Computed values

According to r2SCAN meta-GGA, VPtBe (space group P63/mmc) (no spin) has a shear modulus of 66 GPa and a Young's modulus of 180 GPa.

At the r2SCAN+U level, AlMoO4 (space group P-42_1m) shows a shear modulus of 132.3 GPa and a Young's modulus of 335 GPa.

According to r2SCAN+rVV10, CaTa2O5Cl2 (space group I4/mmm) has a shear modulus of 42 GPa and a Young's modulus of 102 GPa.

At the r2SCAN meta-GGA level, YPd3Si2 (space group Imma) shows a shear modulus of 59 GPa and a Young's modulus of 157 GPa.

According to r2SCAN meta-GGA, YNiPdSn (space group F-43m) has a shear modulus of 11 GPa and a Young's modulus of 32 GPa.

At the DFT (PBE) level, Mn3Fe (space group P6_3/mmc) (spin polarisation off) shows a shear modulus of 145 GPa and a Young's modulus of 372 GPa.

According to r2SCAN meta-GGA, CaCuSb (space group P63/mmc) has a shear modulus of 39 GPa and a Young's modulus of 96 GPa.

At the r2SCAN+rVV10 level, Tl2Ti(BO3)2 (space group R-3) shows a shear modulus of 27 GPa and a Young's modulus of 65 GPa.

According to r2SCAN meta-GGA, CsNa2BO3 (space group Pmmn) has a shear modulus of 26 GPa and a Young's modulus of 66 GPa.

At the r2SCAN meta-GGA level, C15 YIr2 shows a shear modulus of 92 GPa and a Young's modulus of 241 GPa.

At the r2SCAN meta-GGA level, Ca2Ni2GaSi3 (space group Amm2) shows a shear modulus of 57 GPa and a Young's modulus of 141 GPa.

At the r2SCAN meta-GGA level, RhPtSi2 (space group P2_1/m) shows a shear modulus of 102 GPa and a Young's modulus of 261 GPa.

According to r2SCAN meta-GGA, TiBe2Ga (space group Fm-3m) has a shear modulus of 58 GPa and a Young's modulus of 148 GPa.

According to r2SCAN meta-GGA, NbMo2Co2B5 (space group Cmcm) has a shear modulus of 160 GPa and a Young's modulus of 405 GPa.

At the r2SCAN meta-GGA level, W2NiBeSi2 (space group Cmcm) shows a shear modulus of 161.1 GPa and a Young's modulus of 403 GPa.

At the r2SCAN+rVV10 level, ordered Ba1.5Ca0.5AuBi (space group Pn-3m) (spin polarisation off) shows a shear modulus of 18 GPa and a Young's modulus of 46 GPa.